[r2SCAN] Y₃Sc₃Ni in C2/m: mean atomic volume = 26.1 Å³ per atom
[r2SCAN] ScPt₃Ga₂ in P6₃/mmc: minimum Pt–Ga interatomic distance = 2.54 angstrom, minimum Sc–Pt interatomic distance = 2.87 angstrom
[r2SCAN+U] KScNpCl₆ in C2/c: E_hull = 51 meV per atom, mass per unit volume = 3.15 g cm⁻³
[r2SCAN + spin-orbit coupling] C₈H₁₈O₄S₄ in C2/c: valence-band spin splitting = 0.00 meV, valence-band spin-splitting coefficient α = 0.00 eV Å, conduction band spin-splitting energy = 0.00 meV, conduction-band spin-splitting constant α = 0.00 eV Å
[r2SCAN] Nb3Cu4Si4 in Immm: ρ × λ (worst axis) = 39.9 ×10⁻¹⁶ Ω m²
[r2SCAN] MnPd₅Ge in P4/mmm: elastic constant C11 = 214 GPa, elastic constant C12 = 126 GPa, elastic constant C13 = 132 GPa, elastic constant C33 = 210 GPa, elastic constant C44 = 70.4 GPa, elastic constant C66 = 77.3 GPa
[r2SCAN+U+rVV10] RbBa₂CrCl₈ in P1̄: effective hole mass along a direction 12 degrees from the crystallographic b axis = 3.9 mₑ, effective mass of holes at an angle of 15° to [101̄] = 20 mₑ, effective mass of holes at an angle of 23° to [11̄1] = 39 mₑ
[r2SCAN+rVV10 shifted to the HSE06 gap] beta-AgI: calculated offset of the absorption onset above the band gap = 0.04 eV, E_onset (direct absorption, α = 10/μm) = 4.07 eV, coefficient of direct absorption for 589 nm light = 0.00 per μm, ideal solar cell efficiency for a 0.5 μm thick absorber with direct absorption only = 11.0 %
[r2SCAN] SrRhSn in C2/m: spectral width of the hyperbolic regime = 0.00 eV, average interband contribution to Im(ε) in the 800–2500 nm range = 24
[r2SCAN+U+rVV10] RbCuCl₃ in C2/c: occupation n_4p per Rb atom = 6.0, band center ε_4p − E_VBM of occupied Rb states = -8.93 eV, occupation n_3d per Cu atom = 9.3, band center ε_3d − E_VBM of occupied Cu states = -3.36 eV, occupation n_3p per Cl atom = 5.6, band center ε_3p − E_VBM of occupied Cl states = -1.83 eV
[r2SCAN] Ag₂Au₇ in P3̄1m: calculated band gap = 0.00 eV
[r2SCAN+rVV10] KZnInCl₄ in P2₁/m: mean K Bader volume = 21.1 Å3, mean Zn Bader volume = 12.0 Å3, mean In Bader volume = 30.5 Å3, mean Cl Bader volume = 32.1 Å3
[r2SCAN] Au₄Ga₃Sb₃ in P3m1: mean Au Bader volume = 23.9 Å3, mean Ga Bader volume = 17.0 Å3, mean Sb Bader volume = 24.9 Å3
[r2SCAN] Ca₃Ag₂Ge₂ in Pbcm: principal component of the electric field gradient at the silver site = 19.4 ×10²¹ V/m², electric field gradient asymmetry η at the silver nucleus = 0.26
[r2SCAN] Ba₂Pb₂YCu₃O₈ in P222₁: calculated smallest direct band-gap energy Eg,dir = 0.41 eV, bandgap calculated with spin–orbit coupling (SOC) = 0.34 eV
[r2SCAN] La₄AuIn in P2₁/m: principal component of the electric field gradient at the indium site = -2.24 ×10²¹ V/m², electric field gradient asymmetry η at the indium nucleus = 0.18, magnitude of the In quadrupole coupling constant = 41.8 MHz, highest pure quadrupole resonance frequency of indium = 6.95 MHz